Simulation summary

1. cubic boron phosphide, C interstitial, neutral charge state: r²SCAN + T-matrix and Boltzmann transport (remark: this method missed its lab check) 300 K lattice thermal conductivity at a defect density of 1E17 cm-3 467 W/(m K), κ_lat(300 K) at a defect concentration of 1×10¹⁸ cm⁻³ 431 W/(m K), lattice thermal conductivity at 300 K for a defect concentration of 1 × 10¹⁹ cm⁻³ 306 W/(m K), 300 K lattice thermal conductivity at a defect density of 1E20 cm-3 137 W/(m K)